Computed values

Q: What does DFT-LDA give for the (001) face of moly disilicide (MoSi$_2$) (space group No. 62) (8.4 Å film)?
A: The vacuum work function is 4.07 eV.
Measurements on MoSi2 (I4/mmm) find a work function of 4.5 eV.

Q: What does PBEsol+DMFT give for the (0001) Ta$_2$Co$_3$Au$_2$ surface (space group No. 166) (19.9 Å film)?
A: The highest long-lived on-site d-electron moment in the paramagnetic (PM) phase is 0.549 μ_B, the max. instantaneous d moment is 1.523 μ_B and the effective mass enhancement is 1.436.

Q: What does r2SCAN meta-GGA give for the (110) ordered Ba$_{0.5}$Sr$_{0.5}$Te surface (space group No. 123) (13.6 Å film)?
A: The E$_{vac}$ − E$_{VBM}$ is 4.55 eV.

Q: What does HSE06 hybrid DFT give for the (110) surface of Pt8Pd (space group I4/mmm) (5.9 Å film) (remark: doubtful: it includes the strain energy of another functional's geometry)?
A: The surface formation energy is 1.97 J/m².